Calculations on In3P2Sb (space group Imm2, No. 44) (on the lattice of In3P2As) with TM yield a calculated bandgap energy of 0.5 eV.
With PBEsol, we obtain for Be3Zn2SeTe4 (space group R3m, No. 160) (-2.25% uniaxial strain along [11-20], other dimensions held) a mean nearest-neighbour distance of 2.389 angstrom, a minimum first-shell coordination distance d_min of Zn of 2.440 angstrom and a longest Zn bond length in the first coordination shell of 2.609 angstrom.